DFT results

When the (100) tetragonal Ga2S4Sb surface [I4/m] (7.2 Å film) is calculated with MACE-MPA-0 (machine-learned potential), the surface energy γ is 0.07 J m⁻².
When the (001) monoclinic Ag2Co2Cu3 surface [C2/m] (11.8 Å film) is calculated with MACE-MPA-0 (machine-learned potential), the surface energy γ is 0.98 J m⁻².
When the (11-20) hexagonal ordered ZrSb0.5P0.5 surface [P63/mmc] (7.6 Å film) is calculated with PBEsol, the surface energy γ is 1.73 J m⁻².
We ran r2SCAN on the (10-10) hexagonal Ir2La3PtSn3 surface [P-62m] (13.0 Å film) and found that its surface energy γ is 1.10 J m⁻².
When the (100) tetragonal BFe2SiY surface [I4mm] (7.4 Å film) is calculated with HISS (remark: doubtful: it includes the strain energy of another functional's geometry), the surface energy γ is 1.71 J m⁻².
When the (100) orthorhombic MgSe2TeZn2 surface [Imm2] (8.3 Å film) is calculated with PET-OMat-S (machine-learned potential), the surface energy γ is 0.25 J m⁻².
We ran vdW-DF3-opt1 on the (010) orthorhombic N2NbY surface [Pnma] (8.1 Å film) (remark: doubtful: it includes the strain energy of another functional's geometry) and found that its surface energy γ is 2.33 J m⁻².
We ran r2SCAN+D3(BJ) on the (110) tetragonal CuTaZn2 surface [P4mm] (5.9 Å film) and found that its surface energy γ is 2.29 J m⁻².
We ran PET-MAD-S 1.6 (machine-learned potential) on the (100) surface of CdZn2S3 [Imm2] (7.7 Å film) and found that its surface energy γ is 0.48 J m⁻².
We ran MACE-MPA-0 (machine-learned potential) on the (110) orthorhombic GaOTi3 surface [Cmcm] (5.9 Å film) and found that its surface energy γ is 1.86 J m⁻².
When the (010) orthorhombic AgBr4H2Rb surface [I222] (12.1 Å film) is calculated with PET-OMat-S (machine-learned potential) (remark: doubtful: the cells may differ in a second way, such as a distortion that only some of them made, so their differences needn't come from the stated change), the surface energy γ is 0.03 J m⁻².
When the (100) tetragonal BCo2ScSi surface [I4mm] (7.2 Å film) is calculated with rev-vdW-DF2 (remark: doubtful: it includes the strain energy of another functional's geometry), the surface energy γ is 2.71 J m⁻².
When the (110) tetragonal CHf5N4 surface [I4/mmm] (9.0 Å film) is calculated with LDA (VWN) (remark: doubtful: it includes the strain energy of another functional's geometry), the surface energy γ is 1.92 J m⁻².
We ran MACE-MPA-0 (machine-learned potential) on the (110) surface of ZrFeRhGa [F-43m] (8.6 Å film) and found that its surface energy γ is 1.63 J m⁻².
We ran SevenNet-l3i5 (machine-learned potential) on the (100) tetragonal ordered Ga0.6Al0.4As surface [I-4m2] (8.0 Å film) and found that its surface energy γ is 0.59 J m⁻².
We ran LDA on the (110) surface of LiCaCoH6 [F-43m] (9.4 Å film) (remark: doubtful: it includes the strain energy of another functional's geometry) and found that its surface energy γ is 0.70 J m⁻².